compound, symmetry, system, theory, remark, Seebeck coefficient at 300 K (doping 1e+18 per cm³) [μV/K], Seebeck coefficient at 300 K (doping 1e+19 per cm³) [μV/K], Seebeck coefficient at 300 K (doping 1e+20 per cm³) [μV/K], Seebeck coefficient at 300 K (doping 1e+21 per cm³) [μV/K]
tetragonal Sc2Ir5SiB2, P4/mbm, electron transport, r²SCAN + spin-orbit coupling, "The undoped crystal's own electrons and holes change the coefficient by 10 μV/K or more up to 10²¹ per cm³ at 300 K, up to 10²¹ at 600 K and up to 10²¹ at 900 K, and the second set's often at heavier doping and lower temperature too. Those values hang on the overlap, and on giving electrons and holes the same relaxation time. r2SCAN can close a real gap. HSE06 gives these bands no gap", -20, -20, -19, -13
monoclinic VP2 (vanadium diphosphide), C2/m, positive charge carriers (holes), r²SCAN + spin-orbit coupling, "The undoped crystal's own electrons and holes change the coefficient by 10 μV/K or more up to 10²¹ per cm³ at 300 K, up to 10²¹ at 600 K and up to 10²¹ at 900 K, and the second set's often at heavier doping and lower temperature too. Those values, of which some even have their sign reversed, hang on the overlap, and on giving electrons and holes the same relaxation time. r2SCAN can close a real gap. HSE06 gives these bands no gap", 0, 1, 9, 31